Compound	Space group	Functional	Largest local magnetic moment (spin contribution) [μB]
orthorhombic Zr₃MnNi₂Si₆	Immm	DFT (PBE)	0.000